Computed values

With DFT-PBEsol, we obtain for the (11$\bar{2}$0) face of HfWC (P3m1, No. 156) (6.2 Å thick film) a vacuum work function of 3.5 eV.
With DFT (LDA), we obtain for a sheet of HfVTe4 (P2/m) (1 layer) a vacuum work function of 5.0 eV.
Calculations on a two-dimensional structure of ZrSnS$_{2}$Se$_{2}$ (Pm, No. 6) (2L) with DFT (LDA) (remark: doubtful) yield a vacuum work function of 6.3 eV.
With DFT-PBEsol, we obtain for the (10$\bar{1}$0) face of TiTaN$_{2}$ (P$\bar{3}$m1, No. 164) (12.7 Å thick film) a vacuum work function of 4.2 eV.